[HISS] monoclinic hafnium oxide, rhenium substituting for hafnium (ReHf), μ_tot(q = 0) = 3 μB, μ_tot(q = -1) = 2 μB (remark: this method missed its lab check): transition level ε(0/-) measured from the VBM = 5.26 eV, transition level ε(0/-) measured down from the CBM = 1.32 eV
[HSE06] 2H-aluminum nitride, tantalum substituting for aluminum (TaAl) (remark: spin-orbit coupling matters here, and is left out; less sure for a partly filled d or f shell; the host's gap may be too narrow): transition level ε(2+/+) measured from the VBM = 3.34 eV, transition level ε(2+/+) measured down from the CBM = 2.26 eV, transition level ε(+/0) measured from the VBM = 4.03 eV, transition level ε(+/0) measured down from the CBM = 1.57 eV, transition level ε(0/-) measured from the VBM = 5.23 eV, transition level ε(0/-) measured down from the CBM = 0.37 eV
[HSE06] 4H-silicon carbide, mercury substituting for silicon (HgSi), lowest formation energy configuration for each q (remark: not checked against measurements): transition level ε(-/2-) measured from the VBM = 1.63 eV, d(E_T − E_V)/dp, -1/-2 level = 5 meV/GPa, pressure coefficient of the depth of the (-1/-2) charge transition level below the conduction band edge = -2 meV/GPa
[HISS] silicon-I, iron–hydrogen defect pair (Fe(i)–H(i)), total magnetic moment 2 μB for q = +1 and 3 μB for q = 0, metastable configuration at q = 0 (remark: this method missed its lab check): transition level ε(+/0) measured from the VBM = 0.83 eV, transition level ε(+/0) measured down from the CBM = 0.59 eV
[HSE06 + a hydrogenic model with r²SCAN's band mass] rutile SnO2 (P42/mnm), Ta on Sn's site (remark: spin-orbit coupling matters here, and is left out; less sure for a partly filled d or f shell; the host's gap may be too narrow; this method missed its lab check): transition level ε(+/0) measured from the VBM = 2.84 eV, transition level ε(+/0) measured down from the CBM = 0.03 eV
[HISS] CuAu-type InGaAs2, indium vacancy (VIn), μ_tot(q = -1) = 2 μB, μ_tot(q = -2) = 1 μB (remark: this method missed its lab check): transition level ε(-/2-) measured from the VBM = 0.65 eV, transition level ε(-/2-) measured down from the CBM = 0.29 eV
[rev-vdW-DF2] O_Te substitution with a neighbouring V_Te on the far side of free-standing 1L 2H-MoTe2 (remark: such values missed their lab check): transition level ε(0/-) measured from the VBM = 1.12 eV, transition level ε(0/-) measured down from the CBM = -0.02 eV, (0/-1) charge transition level relative to the vacuum level = -3.96 eV
[HSE06] W_i within the layer of freestanding monolayer WSe2 (2H phase) under a biaxial tensile strain of 4% (remark: such values missed their lab check): transition level ε(+/0) measured from the VBM = 0.48 eV, transition level ε(+/0) measured down from the CBM = 1.00 eV, (+1/0) charge transition level relative to the vacuum level = -5.11 eV
[DD-RSH-CAM] zinc blende aluminum arsenide (#216), tantalum substituting for aluminum (TaAl) (remark: spin-orbit coupling matters here, and is left out; less sure for a partly filled d or f shell): transition level ε(2+/+) measured from the VBM = 0.47 eV, transition level ε(2+/+) measured down from the CBM = 1.76 eV, transition level ε(+/0) measured from the VBM = 1.03 eV, transition level ε(+/0) measured down from the CBM = 1.20 eV
[r²SCAN+rVV10 + SOC] Cl_S in free-standing monolayer 2H-WS2 under 2% biaxial compressive strain (remark: such values missed their lab check): transition level ε(+/0) measured from the VBM = 1.08 eV, transition level ε(+/0) measured down from the CBM = 0.68 eV, (+1/0) charge transition level relative to the vacuum level = -4.57 eV, transition level ε(0/-) measured from the VBM = 1.79 eV, transition level ε(0/-) measured down from the CBM = -0.03 eV, (0/-1) charge transition level relative to the vacuum level = -3.86 eV
[r²SCAN] ZB gallium arsenide, chromium substituting for gallium (CrGa), μ_tot(q = +1) = 2 μB, μ_tot(q = 0) = 3 μB (remark: may be a broken-symmetry spin state; this method missed its lab check): transition level ε(+/0) measured from the VBM = 0.12 eV, transition level ε(+/0) measured down from the CBM = 0.84 eV [experimental value: GaAs (F-43m): defect level above the valence band 0.5 eV (for Cr, hole trap, donor-like, Cr3+/Cr4+ level of isolated Cr on Ga site, approximate, photocapacitance and DLTS), defect level above the valence band 0.4 eV (for Cr, donor, substitutional, absorption photoionization)]
[DD-RSH-CAM] tetragonal zirconia, tungsten in an interstitial position (W(i)) (remark: a lower state may be missing; spin-orbit coupling matters here, and is left out; less sure for a partly filled d or f shell; this method missed its lab check): transition level ε(4+/2+) measured from the VBM = 3.72 eV, transition level ε(4+/2+) measured down from the CBM = 2.95 eV
[HSE06] α-germanium telluride, silicon in an interstitial position (Si(i)) (remark: a lower state may be missing; spin-orbit coupling matters here, and is left out; may be too deep; a charge may not be stable; this method missed its lab check): transition level ε(-/2-) measured from the VBM = 0.49 eV, transition level ε(-/2-) measured down from the CBM = 0.24 eV
[DD-r²SCAN] beta-silicon nitride, platinum substituting for silicon (PtSi), μ_tot(q = 0) = 0 μB, μ_tot(q = -1) = 1 μB: transition level ε(0/-) measured from the VBM = 2.44 eV, transition level ε(0/-) measured down from the CBM = 4.51 eV
[DD-RSH-CAM] anatase titanium dioxide (#141), erbium substituting for titanium (ErTi) (remark: this method missed its lab check; 4f levels left out): transition level ε(0/-) measured from the VBM = 1.75 eV, transition level ε(0/-) measured down from the CBM = 2.91 eV
[HSE06] diamond (carbon), substitutional osmium dopant (OsC), μ_tot(q = +1) = 1 μB, μ_tot(q = 0) = 0 μB: transition level ε(+/0) measured from the VBM = 0.42 eV, transition level ε(+/0) measured down from the CBM = 4.87 eV
[rev-vdW-DF2] Cr on Mo's site beside O on S's site in free-standing monolayer 2H-MoS2 (remark: its spin or shape changed in this method; such values missed their lab check): transition level ε(0/-) measured from the VBM = 1.76 eV, transition level ε(0/-) measured down from the CBM = -0.03 eV, (0/-1) charge transition level relative to the vacuum level = -4.40 eV
[dielectric-dependent range-separated hybrid r²SCAN] O2-substituted 1T-HfSe2 single layer, O2 on the Se sublattice, free-standing (remark: a shallow level, mostly set by the cell's size; depends on the cell's size; one charge is never the lowest in HSE06 (negative U); such values missed their lab check): transition level ε(-/2-) measured from the VBM = 0.84 eV, transition level ε(-/2-) measured down from the CBM = 1.22 eV, (-1/-2) charge transition level relative to the vacuum level = -5.65 eV
[HISS] cubic Y2O3 (Ia-3), vacancy of O, net spin 0 μB at charge 0 and 1 μB at charge -1 (remark: this method missed its lab check): transition level ε(0/-) measured from the VBM = 6.10 eV, transition level ε(0/-) measured down from the CBM = 0.32 eV
[DD-RSH-CAM] monoclinic gallium oxide, chromium in an interstitial position (Cr(i)) (remark: a lower state may be missing; less sure for a partly filled d or f shell; the host's gap may be too wide; this method missed its lab check): transition level ε(4+/3+) measured from the VBM = 1.18 eV, transition level ε(4+/3+) measured down from the CBM = 4.57 eV, transition level ε(3+/2+) measured from the VBM = 4.45 eV, transition level ε(3+/2+) measured down from the CBM = 1.30 eV
[r²SCAN+rVV10 + SOC] V_Zr in free-standing monolayer 1T-ZrS2 (remark: one charge is never the lowest in HSE06 (negative U); such values missed their lab check): transition level ε(0/-) measured from the VBM = 1.49 eV, transition level ε(0/-) measured down from the CBM = 0.01 eV, (0/-1) charge transition level relative to the vacuum level = -5.27 eV, transition level ε(-/2-) measured from the VBM = 0.92 eV, transition level ε(-/2-) measured down from the CBM = 0.57 eV, (-1/-2) charge transition level relative to the vacuum level = -5.83 eV
[HSE06] O2 on Se's site in free-standing monolayer PdSe2 (pentagonal) (remark: such values missed their lab check): transition level ε(0/-) measured from the VBM = 2.33 eV, transition level ε(0/-) measured down from the CBM = -0.12 eV, (0/-1) charge transition level relative to the vacuum level = -3.65 eV
[DD-RSH-CAM] wurtzite zinc oxide, rhenium substituting for zinc (ReZn) (remark: spin-orbit coupling matters here, and is left out; less sure for a partly filled d or f shell; the host's gap may be too wide): transition level ε(4+/3+) measured from the VBM = 0.70 eV, transition level ε(4+/3+) measured down from the CBM = 3.24 eV, transition level ε(3+/2+) measured from the VBM = 2.87 eV, transition level ε(3+/2+) measured down from the CBM = 1.07 eV
[HSE06] Se-site Ge in free-standing 1T-PtSe2 single layer (remark: an unsure charge correction; such values missed their lab check): transition level ε(-/2-) measured from the VBM = 2.32 eV, transition level ε(-/2-) measured down from the CBM = -0.34 eV, (-1/-2) charge transition level relative to the vacuum level = -3.81 eV